Task: estimate the r²SCAN result for an In atom (bonded to 6 O; 3.25 Å from the defect) at an O vacancy (charge +2; the missing O was bonded to 3 In; nearest metals In at 2.2 Å, In at 2.2 Å, In at 2.8 Å, In at 3.3 Å and In at 3.6 Å) in amorphous In-Zn oxide (In:Zn = 2:1) (remark: such values missed their lab check, which had only other elements; a learned potential made the glass; includes a lasting rearrangement of the glass).
Answer: indium-115 quadrupolar coupling C_Q -229 MHz and quadrupole asymmetry parameter η 0.18

Task: estimate the LAK on r²SCAN geometries result for an In atom (bonded to 4 O; to 5 O without the defect; 3.65 Å from the defect) at an O vacancy holding one H (charge +1; as H on metal; the missing O was bonded to 3 In and 1 Ga; nearest metals Ga at 1.7 Å, In at 2.2 Å, In at 2.5 Å, Ga at 3.3 Å and In at 3.4 Å) in non-crystalline In-Ga oxide of metal composition In:Ga = 3:1 (remark: such values missed their lab check, which had only other elements; a learned potential made the glass).
Answer: indium-115 quadrupolar coupling C_Q -292 MHz

Task: estimate the LAK on r²SCAN geometries result for an In atom (bonded to 6 O; 3.24 Å from the defect) at an O vacancy holding one H (charge +1; as H on metal; the missing O was bonded to 3 In; nearest metals In at 2.0 Å, In at 2.1 Å, In at 2.2 Å, In at 3.2 Å and Ga at 3.6 Å) in non-crystalline In–Ga–Zn oxide with [In]:[Ga]:[Zn] = 3:1:1 (remark: such values missed their lab check, which had only other elements; a learned potential made the glass).
Answer: indium-115 quadrupolar coupling C_Q 207 MHz

Q: What does HSE06 on r²SCAN geometries give for an In atom (neighbours O at 2.07, 2.10, 2.10, 2.16 and 2.44 Å; nearest metal In at 3.13 Å; 3.77 Å from the defect) at interstitial H (charge +1; as a hydroxyl; nearest metals Ga at 2.6 Å, Zn at 2.7 Å, In at 2.7 Å, In at 3.0 Å and In at 3.0 Å) in a-InGaZnO4 cooled at a rate of 270 × 10¹² K/s (remark: such values missed their lab check, which had only other elements; a learned potential made the glass; includes a lasting rearrangement of the glass)?
A: The indium-115 quadrupolar coupling C_Q is 93 MHz and the quadrupole asymmetry parameter η is 0.48.

Task: estimate the r²SCAN with semicore states result for an In atom (bonded to 5 O at 2.09 to 2.26 Å) in non-crystalline In-Ga oxide of metal composition In:Ga = 1:1 (defect-free, quenched sample 3) (remark: such values missed their lab check, which had only other elements; a learned potential made the glass; the sign means little, as η is near 1).
Answer: indium-115 quadrupolar coupling C_Q 228 MHz

Task: estimate the r²SCAN with semicore states result for an In atom (bonded to 6 O at 2.11 to 2.28 Å) in amorphous In-Ga-Zn oxide (In:Ga:Zn = 2:1:1) (defect-free, quenched sample 1) (remark: such values missed their lab check, which had only other elements; a learned potential made the glass).
Answer: indium-115 quadrupolar coupling C_Q 236 MHz

Q: What does LAK on r²SCAN geometries give for an In atom (bonded to 6 O; 3.54 Å from the defect) at an O vacancy (charge +2; the missing O was bonded to 1 In and 2 Ga; nearest metals Ga at 2.1 Å, In at 2.4 Å, Ga at 2.5 Å, Ga at 3.2 Å and Ga at 3.4 Å) in non-crystalline In–Ga–Zn oxide with [In]:[Ga]:[Zn] = 1:2:1 (remark: such values missed their lab check, which had only other elements; a learned potential made the glass)?
A: The indium-115 quadrupolar coupling C_Q is 320 MHz.

Q: What does LAK on r²SCAN geometries give for an In atom (with a share of the trapped electrons; neighbours O at 2.09, 2.22, 2.25 and 2.47 Å; nearest metal Zn at 2.91 Å; 3.88 Å from the defect) at an O vacancy holding one H (charge -1; as H on metal; the missing O was bonded to 1 In and 3 Zn; nearest metals Zn at 2.0 Å, Zn at 2.1 Å, Zn at 2.4 Å, In at 2.5 Å and Zn at 3.1 Å) in non-crystalline In-Zn oxide of metal composition In:Zn = 1:3 (remark: such values missed their lab check, which had only other elements; a learned potential made the glass; it may ionize in a larger cell; metals trap two of the electrons, and in HSE06 such forms are almost never as stable as charge +1; includes a lasting rearrangement of the glass)?
A: The indium-115 quadrupolar coupling C_Q is -268 MHz and the quadrupole asymmetry parameter η is 0.67.

Task: estimate the LAK on r²SCAN geometries result for an In atom (bonded to 6 O at 2.12 to 2.27 Å) in non-crystalline In–Ga–Zn oxide with [In]:[Ga]:[Zn] = 3:2:1 (defect-free, quenched sample 2) (remark: such values missed their lab check, which had only other elements; a learned potential made the glass).
Answer: indium-115 quadrupolar coupling C_Q 155 MHz

Task: estimate the HSE06 on r²SCAN geometries result for an In atom (bonded to 6 O; 3.77 Å from the defect) at interstitial H (charge -1; as H on metal; nearest metals Zn at 1.7 Å, Zn at 1.8 Å, In at 2.6 Å, In at 2.9 Å and Ga at 3.0 Å) in non-crystalline In–Ga–Zn oxide with [In]:[Ga]:[Zn] = 5:1:6 (remark: such values missed their lab check, which had only other elements; a learned potential made the glass; usually not the lowest form at this charge).
Answer: indium-115 quadrupolar coupling C_Q -430 MHz

Q: What does LAK on r²SCAN geometries give for an In atom (bonded to 5 O and 1 H; to 6 O without the defect; 2.04 Å from the defect) at an O vacancy holding two H (charge 0; as two H on metals; the missing O was bonded to 1 In, 1 Ga and 2 Zn; nearest metals Ga at 1.9 Å, Zn at 2.1 Å, Zn at 2.1 Å, In at 2.4 Å and Zn at 3.3 Å) in non-crystalline In–Ga–Zn oxide with [In]:[Ga]:[Zn] = 2:1:3 (remark: such values missed their lab check, which had only other elements; a learned potential made the glass)?
A: The indium-115 quadrupolar coupling C_Q is 193 MHz.

Task: estimate the r²SCAN result for an In atom (bonded to 6 O; to 5 O without the defect; 2.87 Å from the defect) at interstitial H (charge -1; as a hydroxyl; nearest metals Zn at 2.4 Å, In at 2.5 Å, Zn at 2.7 Å, Zn at 2.7 Å and In at 2.9 Å) in amorphous In-Ga-Zn oxide (In:Ga:Zn = 2:1:2) (remark: such values missed their lab check, which had only other elements; a learned potential made the glass; metals trap two of the electrons, and in HSE06 such forms are almost never as stable as charge +1; includes a lasting rearrangement of the glass; the sign means little, as η is near 1).
Answer: indium-115 quadrupolar coupling C_Q -238 MHz and quadrupole asymmetry parameter η 0.94

Q: What does HSE06 on r²SCAN geometries give for an In atom (bonded to 5 O and 1 H; to 6 O without the defect; 1.99 Å from the defect) at interstitial H (charge -1; as H on metal; nearest metals In at 1.9 Å, In at 2.0 Å, Zn at 2.8 Å, In at 2.9 Å and Ga at 3.2 Å) in non-crystalline In–Ga–Zn oxide with [In]:[Ga]:[Zn] = 1:4:1 (remark: such values missed their lab check, which had only other elements; a learned potential made the glass; usually not the lowest form at this charge)?
A: The indium-115 quadrupolar coupling C_Q is 187 MHz.

Task: estimate the r²SCAN result for an In atom (neighbours O at 2.10, 2.14, 2.15 and 2.18 Å; H at 1.98 Å; nearest metal Ga at 3.21 Å; 1.98 Å from the defect) at interstitial H (charge -1; as H on metal; nearest metals In at 2.0 Å, Ga at 2.1 Å, In at 2.2 Å, Ga at 2.6 Å and Ga at 3.0 Å) in amorphous In-Ga-Zn oxide (In:Ga:Zn = 2:2:1) (remark: such values missed their lab check, which had only other elements; a learned potential made the glass; usually not the lowest form at this charge).
Answer: indium-115 quadrupolar coupling C_Q 166 MHz and quadrupole asymmetry parameter η 0.79

Task: estimate the LAK on r²SCAN geometries result for an In atom (bonded to 5 O; to 6 O without the defect; 3.89 Å from the defect) at an O vacancy (charge +2; the missing O was bonded to 2 In and 1 Zn; nearest metals In at 2.1 Å, Zn at 2.2 Å, In at 2.6 Å, In at 3.3 Å and In at 3.4 Å) in non-crystalline In–Ga–Zn oxide with [In]:[Ga]:[Zn] = 10:1:1 (remark: such values missed their lab check, which had only other elements; a learned potential made the glass).
Answer: indium-115 quadrupolar coupling C_Q 156 MHz

Task: estimate the r²SCAN result for an In atom (bonded to 5 O; to 6 O without the defect; 2.52 Å from the defect) at interstitial H (charge +1; as a hydroxyl; nearest metals In at 2.5 Å, In at 2.6 Å, In at 2.7 Å, In at 2.7 Å and In at 2.7 Å) in a-In2O3 (remark: such values missed their lab check, which had only other elements; a learned potential made the glass).
Answer: indium-115 quadrupolar coupling C_Q 184 MHz and quadrupole asymmetry parameter η 0.67

Task: estimate the HSE06 on r²SCAN geometries result for an In atom (bonded to 6 O; to 5 O without the defect; 3.51 Å from the defect) at an O vacancy holding two H (charge +2; as one H on metal and a hydroxyl; the missing O was bonded to 2 In, 1 Ga and 1 Zn; nearest metals Ga at 1.8 Å, In at 2.2 Å, Zn at 2.5 Å, In at 2.5 Å and In at 3.6 Å) in amorphous In-Ga-Zn oxide (In:Ga:Zn = 2:3:1) (remark: such values missed their lab check, which had only other elements; a learned potential made the glass).
Answer: indium-115 quadrupolar coupling C_Q 391 MHz

Task: estimate the r²SCAN result for an In atom (bonded to 6 O; 3.38 Å from the defect) at interstitial H (charge -1; as a hydroxyl; nearest metals In at 2.4 Å, In at 2.5 Å, In at 2.8 Å, In at 2.9 Å and In at 2.9 Å) in amorphous In-Ga-Zn oxide (In:Ga:Zn = 4:1:1) (remark: such values missed their lab check, which had only other elements; a learned potential made the glass; it may ionize in a larger cell; metals trap two of the electrons, and in HSE06 such forms are almost never as stable as charge +1; includes a lasting rearrangement of the glass; the sign means little, as η is near 1).
Answer: indium-115 quadrupolar coupling C_Q 149 MHz and quadrupole asymmetry parameter η 0.91

Q: What does LAK on r²SCAN geometries give for an In atom (bonded to 5 O; 3.95 Å from the defect) at interstitial H (charge -1; as H on metal; nearest metals In at 1.7 Å, In at 2.4 Å, In at 3.1 Å, Zn at 3.3 Å and Zn at 3.6 Å) in non-crystalline In–Ga–Zn oxide with [In]:[Ga]:[Zn] = 4:2:3 (remark: such values missed their lab check, which had only other elements; a learned potential made the glass; usually not the lowest form at this charge)?
A: The indium-115 quadrupolar coupling C_Q is 176 MHz.

Q: What does HSE06 on r²SCAN geometries give for an In atom (bonded to 5 O; to 6 O without the defect; 2.45 Å from the defect) at an O vacancy holding two H (charge +2; as one H on metal and a hydroxyl; the missing O was bonded to 2 In and 1 Ga; nearest metals Ga at 1.8 Å, In at 2.2 Å, In at 2.4 Å, Ga at 3.4 Å and Zn at 3.5 Å) in non-crystalline In–Ga–Zn oxide with [In]:[Ga]:[Zn] = 3:1:2 (remark: such values missed their lab check, which had only other elements; a learned potential made the glass)?
A: The indium-115 quadrupolar coupling C_Q is -221 MHz.

Q: What does r²SCAN with semicore states give for an In atom (bonded to 5 O at 2.05 to 2.15 Å) in amorphous In-Ga-Zn oxide (In:Ga:Zn = 1:1:4) (defect-free, quenched sample 1) (remark: such values missed their lab check, which had only other elements; a learned potential made the glass)?
A: The indium-115 quadrupolar coupling C_Q is 241 MHz.

Q: What does HSE06 on r²SCAN geometries give for an In atom (bonded to 5 O at 2.05 to 2.26 Å) in non-crystalline In-Ga oxide of metal composition In:Ga = 1:2 (defect-free, quenched sample 1) (remark: such values missed their lab check, which had only other elements; a learned potential made the glass)?
A: The indium-115 quadrupolar coupling C_Q is 290 MHz.

Q: What does HSE06 on r²SCAN geometries give for an In atom (bonded to 5 O; 2.94 Å from the defect) at an O vacancy (charge 0; the missing O was bonded to 1 Ga and 3 Zn; nearest metals Ga at 1.4 Å, Zn at 1.7 Å, Zn at 2.0 Å, Zn at 2.2 Å and In at 2.9 Å) in non-crystalline In–Ga–Zn oxide with [In]:[Ga]:[Zn] = 1:1:2 (remark: such values missed their lab check, which had only other elements; a learned potential made the glass)?
A: The indium-115 quadrupolar coupling C_Q is 294 MHz.

Q: What does HSE06 on r²SCAN geometries give for an In atom (bonded to 5 O; 3.11 Å from the defect) at interstitial H (charge -1; as a hydroxyl; nearest metals Zn at 2.6 Å, In at 2.8 Å, In at 2.9 Å, In at 3.1 Å and In at 3.1 Å) in amorphous In-Ga-Zn oxide (In:Ga:Zn = 5:1:3) (remark: such values missed their lab check, which had only other elements; a learned potential made the glass; metals trap two of the electrons, and in HSE06 such forms are almost never as stable as charge +1; includes a lasting rearrangement of the glass)?
A: The indium-115 quadrupolar coupling C_Q is 403 MHz.